PW91 gives the (111) surface of antifluorite Mg2Ge (Fm-3m) (3.7 Å film) (remark: doubtful: it includes the strain energy of another functional's geometry) a surface formation energy of 0.62 J/m2. PBE gives the neutral H_{i} defect in hcp Hf (36-site supercell) a mean density of states in a window of roughly ±0.4 eV centred on EF of 0.909 states/eV per atom. r2SCAN predicts that Cu substituting for Ag in AgAl3 (Cmmm) (1 in 8) has a unit-cell parameter a of 5.618 Å, a lattice parameter b of 8.069 Å, a lattice parameter c of 2.839 Å, a ⟨dNN⟩ (dopant site, 12-fold coordination) of 2.784 Å and a per-atom volume change ΔV/V0 of -1.273 %. LDA gives a (100)-oriented surface of AlInN2 (#31) (9.9 Å thick film) a VBM depth below vacuum of 5.87 eV.